crystal, space group, method, density of states within about 0.4 eV of the Fermi level [states/eV per atom], spin polarisation near the Fermi level [%], largest spin moment on one atom [μB]
Hf2TaFe4Ge4, Immm, r2SCAN, 0.547, -35.18, 2.244